sphalerite-type CdTe, (1 1 0) facet, film thickness 4.7 Å; PET-OMAD-S+D3(BJ) (machine-learned potential); surface energy: 0.43 J/m2
tetragonal HfZrN2 [P4/mmm, no. 123], (1 1 0) facet, film thickness 6.9 Å; DFT (PBE); mean distance to the nearest neighbour: 2.219 Å; distance between the film's outermost nuclei: 4.803 Å; shortest distance between two atoms: 2.139 Å